DFT results

* wurtzite AlN with Sr on 8.33% of the cation sites and Ti on 8.33% of the cation sites, stress-free, one quasi-random Al40Sr4Ti4N48 cell, single domain: DFT (r2SCAN) (remark: not checked against measurements) 33 component of the piezoelectric stress tensor e 1.43 C/m2, 31 component of the piezoelectric stress tensor e -0.46 C/m2, 15 component of the piezoelectric stress tensor e -0.34 C/m2, thin-film piezoelectric stress constant e31,f (clamped) -0.99 C/m2
* Si, pair made of a hydrogen interstitial and substitutional gold, total magnetic moment 2 μB for q = 0 and 1 μB for q = -1: HISS (remark: the spin is unsure; one vibration describes it poorly; such barriers missed their lab check, and real ones can be far lower) non-radiative electron-capture barrier by Marcus theory, starting from charge state 0 0.17 eV
* dissociative attachment process e + CBrI2 → I⁻ + CBrI in the gas phase: PBE0-D3(BJ)//ωB97X-D3(BJ) (remark: not checked against measurements) thermodynamic threshold energy at 0 K -0.94 eV
* reaction Mo(N(CH3)2)2* → Mo(N(CH3)2)* + N(CH3)2* on Si-terminated tetragonal MoSi2(112): rev-vdW-DF2 (remark: this method missed its lab check; no saddle was found on the path) maximum energy along the proposed reaction path, relative to the adsorbed reactant 0.89 eV